Task: estimate the r2SCAN result for the H interstitial (Hᵢ) in Fe₂AlB₂ MAB phase.
Answer: H binding energy (one added atom) -0.67 eV, excess volume of the cell with one added H atom over the pristine cell 2.5 Å^3 and net cell magnetic moment change ΔM for one added H atom 0.46 μ_B

Q: What does HSE06 give for tetragonal BiZnO₂Cl [P4mm, no. 99]?
A: The calculated band gap is 3.30 eV.

Task: estimate the BEEF-vdW result for calcite-type ScBO₃.
Answer: magnetic moment per atom 0.00 μ_B/atom

Task: estimate the r2SCAN+rVV10 result for BaCoRuAs2 [I-4m2].
Answer: magnetic moment per atom 0.00 μ_B/atom